DFT-PBEsol gives the band of the O-H stretch of hydrogen-bonded OH bonded to Si (one mode per cell) at the reacting site after the step Hf-O-H* + Ti(OMe)4 → Hf-O-Ti(OMe)3* + MeOH (earlier: HfCl4 binds at O-H and loses Cl as HCl, then H2O replaces the grafted group's Cl with OH, releasing HCl (three times)) on α-cristobalite SiO2(101) with a single-silanol density of 4.9 nm⁻² (simulation cell of 1.6 nm²) (remark: such values missed their lab check in r2SCAN+rVV10; the product may have lower forms) a harmonic wavenumber of 2863 cm-1.